compound; symmetry; system; functional; remark; result
Pt(PF₃)* → Pt* + PF₃* on the Si-terminated PtSi(011) surface (b < a < c setting) with 10.1 Si nm⁻² preadsorbed; -; slab area 1.58 × 10⁻¹⁴ cm² per cell; harmonic transition-state theory on r2SCAN+rVV10//rev-vdW-DF2; "the same calculation in rev-vdW-DF2 missed its lab check on clean surfaces' barriers; the surface itself rearranges; the saddle has no imaginary mode on a rigid slab"; log₁₀(k_−1/s⁻¹), reverse step, per site with θ = 1 for each reacting adsorbate, T = 300 °C 4.7
cubic Y2O3; Ia-3; Zr on Y's site next to interstitial O, in its lowest form at each charge; HSE06 hybrid DFT; "the supercell may bias an open shell's anisotropy; unreliable, as a carrier is only weakly bound; not checked against measurements"; "(-1/-2) charge transition level above the VBM at -1.5% hydrostatic volume change 5.640 eV; (-1/-2) charge transition level above the VBM at +1.5% hydrostatic volume change 5.535 eV; ε(-1/-2) − E_VBM at -2% (001) biaxial strain, lowest-energy orientation 5.631 eV; ε(-1/-2) − E_VBM at +2% (001) biaxial strain, lowest-energy orientation 5.469 eV; CTL (-1/-2) from the valence band edge at -1% strain, [110] uniaxial loading, most favourable orientation 5.593 eV; CTL (-1/-2) from the valence band edge at +1% strain, [110] uniaxial loading, most favourable orientation 5.565 eV"
Si(110)-H surface (one H on each top Si atom) at an adsorbed HCl coverage of 3.2 per nm²; -; removal of one surface atom as SiCl4(g), periodic surface cell, 1.25 nm² in area; r2SCAN+rVV10; "not checked against measurements; a rebuilt layer, which a real surface needn't reach; an upper bound"; removal energy at the easiest site found, with any ligands taken from the surface 0.30 eV
reaction Ru(acac)3* → Ru(CH₃C(O)CHC(CH₂)O)(acac)2* + H* on Ru(101̄5) predosed with 10.6 B per nm²; -; 1.69 nm² cell, acac: acetylacetonate; optB88-vdW//rev-vdW-DF2; "the same calculation in rev-vdW-DF2 missed its lab check on clean surfaces' barriers; the surface itself rearranges; the search may have missed a lower arrangement of the layer; it binds differently on the clean surface"; transition-state destabilisation relative to the clean surface, both energies referenced to the gas (positive = less stable) 2.41 eV
adsorbate-free AlN(101̄0); -; "band of the antisymmetric C-H stretch of CH3 bonded to N (the highest in wavenumber of 3 such; one mode per cell) at the reacting site after the step Hf(NMe2)4 → Hf(NMe2)3* + NMe2*, computational cell 0.9 nm² in area"; DFT (PBEsol); "not checked against measurements; the product may have lower forms"; IR intensity per cell with the field normal to the surface 0.0 km/mol
Sc_Hf in an MIM capacitor (monoclinic HfO₂(010) dielectric, Mo(110) electrodes, 5.6 extra O/nm²); -; N = 9.4×10¹³ cm⁻², m-HfO₂ site coordinated to 7 O, 3.2 Å from the electrode's outermost plane at interface 1; r2SCAN meta-GGA; one site in one model; "defect-to-electrode electron transfer (Bader charge analysis) -0.37; d_min of the Sc atom (bond to O) 2.050 angstrom; charge state of the Sc atom by Bader charge partitioning 2.12 e"
second intermediate in the aqueous cleavage of the Si-As bond of SiF3-AsH2 (a cluster model of arsenic-doped silicon) by OH⁻; -; "3 further explicit waters, etchant at 1 mol/L, associative path; at this point: with the bond broken and a new group on the center"; B3LYP-D4/C-PCM; -; "interatomic distance r(Si-As) for the bond to the departing group 4.119 angstrom; length of the new Si-O bond 1.578 angstrom; new bond–leaving group bond angle 84 degrees"
polar orthorhombic (Pca21) HfO2 with C on 3.12% of the anion sites and compensating vacancies on 3.12% of the O sites; -; stress-free, Hf32C2O60 cell, single domain, axis 1 the long one and 3 along the polarization as counted from fluorite; HSE06 hybrid DFT; not checked against measurements; "elastic stiffness constant C44 91 GPa; elastic stiffness constant C55 84 GPa; elastic stiffness constant C66 123 GPa"
m-hafnia; -; vacancy–silicon complex (Va_O–Si_Hf), O site with 3 Hf ligands, mean bond length 2.08 Å, net spin moment 0 μB when the charge is 0 and 1 μB when it is -1; HISS; such values missed their lab check; "lattice relaxation energy in charge state 0, starting from the relaxed structure of charge state -1 1.29 eV; lattice relaxation energy in charge state -1, starting from the relaxed structure of charge state 0 1.67 eV"
molybdenum disulphide; -; lattice Mo atom given an initial recoil energy, 2H, PKA with 6 S neighbours, 150 atoms, T = 0 K, r2SCAN+rVV10 lattice, direction [0.69 0.31 -1 -0.51], 31° from the closest bond vector, passing 1.2 Å from the S atom 2.1 Å ahead, one run with E_PKA = 22.6 eV; r2SCAN molecular dynamics; -; "primary knock-on atom (PKA) kinetic energy Ek at a simulation time of 6.38 fs 20.18 eV; primary knock-on atom (PKA) kinetic energy Ek at a simulation time of 9.98 fs 16.97 eV; primary knock-on atom (PKA) kinetic energy Ek at a simulation time of 13.95 fs 12.95 eV; primary knock-on atom (PKA) kinetic energy Ek at a simulation time of 20.81 fs 8.23 eV; primary knock-on atom (PKA) kinetic energy Ek at a simulation time of 30.35 fs 6.07 eV; primary knock-on atom (PKA) kinetic energy Ek at a simulation time of 46.3 fs 5.10 eV"
reaction MoO2(acac)2* + O* → MoO2(acac)* + CH3C(O)2CHC(CH3)O* on Mo(111); -; acac: acetylacetonate; r2SCAN+rVV10//rev-vdW-DF2; this method puts whole depositions too far uphill; energy of reaction with all species adsorbed separately -0.64 eV
amorphous indium gallium zinc oxide with an atomic ratio of In:Ga:Zn = 2:3:1; -; "Zn atom (bonded to 4 O; to 5 O without the defect; 2.75 Å from the defect) at interstitial H (charge +1; as a hydroxyl; nearest metals Ga at 2.5 Å, Ga at 2.6 Å, Ga at 2.6 Å, Zn at 2.7 Å and In at 2.8 Å)"; r2SCAN meta-GGA; "not checked against measurements; a learned potential made the glass; without the cell's charged background, about 0.2 eV higher per unit of positive charge; with the core hole its sign may differ"; "Zn 1s binding energy shift in the initial-state approximation, relative to the Zn mean in the pristine film 0.01 eV; Zn 1s binding energy shift without final-state effects, relative to the same atom in the absence of the defect 0.36 eV"
gaseous B(CF3)2; -; name: bis(trifluoromethyl)boron; CCSD(T)//ωB97X-D3(BJ); not checked against measurements; "first vertical ionization energy 10.53 eV; first adiabatic ionization energy (cation relaxes to a rearranged structure) 5.64 eV; electron affinity (vertical) 1.69 eV"
InGaZnO₄ (amorphous, quench rate = 3 K/ps); -; no defects, quench #6; r2SCAN ΔSCF; "such values missed their lab check; a learned potential made the glass"; "Δ[EB(O 1s) − EB(In 3d)] (mean binding energies, relative to crystalline In₂O₃) 0.14 eV; offset of the mean oxygen 1s minus gallium 2p binding-energy difference from the crystalline beta-Ga₂O₃ value -0.27 eV; Δ[EB(O 1s) − EB(Zn 2p)] (mean binding energies, relative to crystalline ZnO) -0.35 eV"
Si-N bond breaking by H2O (aqueous, Si3N4 cluster model Si(NH₂)₂(OH)-NHSiH₃); -; 4 additional explicit water molecules, pure water, associative mechanism; ωB97M-V/SMD//B3LYP-D4; "this method missed its lab check; the change with temperature is unreliable; ωB97M-V's Si-N barriers are far below those from measured etch rates"; "Gibbs energy of activation at 80 °C taken as the largest increase from the reactants or any preceding minimum 69.7 kJ mol⁻¹; log10 of the per-bond transition state theory rate in s⁻¹ at 80 °C in pure H2O 2.6; Gibbs energy of activation at 160 °C taken as the largest increase from the reactants or any preceding minimum 86.5 kJ mol⁻¹; log10 of the per-bond transition state theory rate in s⁻¹ at 160 °C in pure H2O 2.5"
boron nitride; F4̄3m, cubic; antisite boron on the nitrogen sublattice (B_N), total magnetization (μB): 1 for q = -1, 0 for q = -2; DD-r2SCAN; such values missed their lab check; "lattice relaxation energy in charge state -1, starting from the relaxed structure of charge state -2 0.81 eV; Huang–Rhys factor for lattice relaxation after the charge-state change -2 → -1, evaluated in charge state -1 6.4; effective vibrational energy ħΩ of the charge -1 state along the -1/-2 configuration coordinate 120 meV; lattice relaxation energy in charge state -2, starting from the relaxed structure of charge state -1 0.83 eV; Huang–Rhys factor for lattice relaxation after the charge-state change -1 → -2, evaluated in charge state -2 6.1; effective vibrational energy ħΩ of the charge -2 state along the -1/-2 configuration coordinate 131 meV"
Mo on W's site in free-standing monolayer WS2 (2H) under 4% biaxial tension; -; -; r2SCAN+rVV10; not checked against measurements; neutral formation energy from bcc Mo and bcc W -0.28 eV
SiHCl₃* scission to SiCl₃* + H* on Si-terminated CoSi₂ (111) precovered by 3.4 C5H4Et (EtCp) nm⁻²; -; slab area 1.49 × 10⁻¹⁴ cm² per cell; harmonic transition-state theory on r2SCAN+rVV10//rev-vdW-DF2; "the same calculation in rev-vdW-DF2 missed its lab check on clean surfaces' barriers; the layer has a lower arrangement that the search missed; the barrier may be too high, as the path starts above the reactants' lowest state; the layer rearranges into a higher form than its reference, and a lower one may exist; the barrier may be too low, as DFT didn't follow the whole path; may be too fast, as any rise to the separated fragments isn't counted"; "log₁₀ of the forward rate constant kf (s⁻¹) at 200 °C -11.3; log₁₀ of the forward rate constant kf (s⁻¹) at 300 °C -7.2; log₁₀ of the forward rate constant kf (s⁻¹) at 400 °C -4.3; log10 of the probability of reaction per impinging gas molecule at 300 °C, provided the layer does not block it -19.7"
Au; Fm-3m; Ar on Au's site at the 1/2⟨110⟩ 60° dislocation, Burgers vector 1/2⟨110⟩, line along ⟨110⟩, glide plane (111), one defect per 8.7 Å of line; DFT (PBEsol); -; "Ar nearest-neighbour distance in bulk 2.91 angstrom; Löwdin atomic charge on Ar (bulk) 0.12 e"
gas-phase dissociation TiCl3(OEt) → TiCl2(OEt) + Cl; -; -; CCSD(T)//ωB97X-D3(BJ); "not checked against measurements; some of this molecule's thresholds have a large triples correction"; D_0 4.12 eV
missing Si atom close to the Al₂O₃/Si(001) heterointerface; -; Al₂O₃/Si(001) interface 1 at the upper face of the Si, 8.6 Å deep in Si, site with Si coordination number 4; HSE06 hybrid DFT; "one site in one model; one charge is only metastable; a nearby site is lower; a lower state of another sort isn't counted; this method missed its lab check"; "thermodynamic charge-state transition energy (+2/+1) from the top of the silicon valence band -0.29 eV; depth of the (+2/+1) transition level below the Si conduction band edge 1.42 eV; (+2/+1) charge transition level above the a-Al₂O₃ VBM 1.92 eV; Ec − E(+2/+1), amorphous Al₂O₃ 3.51 eV"
the aqueous cleavage of the Sc-O bond of Sc(OH)2(H2O)-OSi(OH)3 (a cluster model of a silicate of Sc) by water; -; 3 further explicit waters, in pure water, hydrolysis; r2SCAN-D4/SMD//B3LYP-D4; "this method missed its lab check; the metal has fewer neighbors than in many solids, so may react far more easily than its film; the metal may hold too few waters; ωB97M-V's barriers on metals are below measured ones; forms with a further bridge, which can be much lower, were left out"; "Gibbs energy of activation at 25 °C taken as the largest increase from the reactants or any preceding minimum 47.3 kJ mol⁻¹; log10 of the per-bond transition state theory rate in s⁻¹ at 25 °C in pure H2O 4.5"
amorphous In-Ga oxide (In:Ga = 3:1); -; O atom (bonded to 3 In and 1 Ga at 2.06 to 2.22 Å), defect-free, quenched sample 6; HSE06 on r2SCAN geometries; "such values missed their lab check; a learned potential made the glass"; electric quadrupole coupling constant C_Q of the O-17 nucleus 1.89 MHz
ruthenium at the coincidence-lattice interface of iridium (111) with the nitrogen-terminated (0001) face of WC-type TaN; -; 1 solute per 1.02 nm², 16:13 surface unit cell match, twist angle 13.9°, TaN strain 2.7% and 2.7%; r2SCAN meta-GGA; "not checked against measurements; an idealized interface, with no sites tried inside the TaN; the fracture surfaces are metastable"; solute free-surface segregation energy, TaN fracture surface vs bulk Ir substitutional site (negative if favourable) 1.12 eV
transformation of HOCl plus Ge(SiH₃)₄ into HCl plus Ge(SiH₃)₃(OSiH₃) under aqueous conditions; -; 1 molar in pure water, molecules treated as undissociated, explicit solvent omitted; LC-ωPBE-D3(BJ)/SMD//B3LYP-D4; checked against only a few measurements; ΔrG(25 °C) -310.5 kJ mol⁻¹
the reactant complex of the gas-phase protolysis InCl3 + CH3CH2OH → In(CH3CH2O)Cl2 + HCl; -; singlet; r2SCAN-D4//ωB97X-D3(BJ); not checked against measurements; relative enthalpy at 298 K (vs. separated reactants) -98.3 kJ mol⁻¹
amorphous indium gallium oxide with an atomic In:Ga ratio of 1:5; -; "Ga atom (neighbours O at 1.78, 1.83 and 1.90 Å; nearest metal Ga at 3.19 Å; 1.88 Å from the defect) at an O vacancy (charge +1; the missing O was bonded to 3 Ga; nearest metals Ga at 1.9 Å, Ga at 2.0 Å, Ga at 2.4 Å, Ga at 2.9 Å and In at 3.7 Å)"; LAK on r2SCAN geometries; "a learned potential made the glass; this form is never the stable one in HSE06"; "integrated s spin density within the atom's PAW sphere 0.032 electrons; np↑ − np↓ within the atomic PAW sphere 0.050 electrons; spin-up minus spin-down d occupation in the atom's PAW sphere 0.013 electrons"
(101)-oriented alpha-cristobalite SiO₂ with 4.9 Q3 Si-OH surface sites per nm²; -; band of the antisymmetric Mo-Cl stretch of Cl bonded to Mo (one mode per cell) at the reacting site after the step O-MoCl4* + AlEt3 → O-MoEtCl3* + AlEt2Cl (earlier: MoCl5 binds at O-H and loses Cl as HCl), computational cell 1.6 nm² in area; r2SCAN+rVV10; "such values missed their lab check in r2SCAN+rVV10; the product may have lower forms; less sure, as it couples to atoms that were held"; "harmonic wavenumber 373 1/cm; harmonic vibrational frequency upon H-to-D isotopic substitution 371 1/cm"
zirconium disilicide; Cmcm, orthorhombic; platinum impurity atoms dissolved, element-rich limits at μi = μi(pure element) or where a vacancy formation energy reaches zero, other compounds neglected; optB86b-vdW on r2SCAN geometries; the same calculation in r2SCAN missed its lab check; "equilibrium activation energy for diffusion by the Si vacancy mechanism, relative to its most stable site (Zr-rich limit) 1.98 eV; equilibrium Ea for Si-vacancy-assisted diffusion from the ground-state site, Si-rich 2.98 eV"
the gas-phase ligand exchange SiHCl(CH3)2 + AlH3 → SiH2ClCH3 + AlH2(CH3); -; -; PW6B95-D3(BJ)//ωB97X-D3(BJ); not checked against measurements; activation enthalpy at 298 K relative to the separated reactants on the singlet surface 68.5 kJ mol⁻¹
interstitial O near the interface of amorphous SiO2 on monolayer MoS2; -; 0.1 Å into the monolayer MoS2 from interface 1, bonded to 1 S at charge 0, bonded to 1 S at charge -2; HSE06+D3(BJ); "one site in one model; includes a wider rearrangement of the stack; not converged with the cell's size; a charge may be bound only by the small cell; this method missed its lab check"; effective U for charge state -1 0.18 eV
[WO₃(C₉H₆NO)(OH)]2- in aqueous media; -; "distorted octahedral, singlet, ligand bound by 1 phenolic O and 1 ring N; ligand, in any protonation state: 8-hydroxyquinolinate"; B3LYP-D4/C-PCM with no outer waters; -; "O-H bond distance (most positive H) 0.967 angstrom; zero-point vibrational energy 397.6 kJ mol⁻¹; co-ordination number of the tungsten centre 6"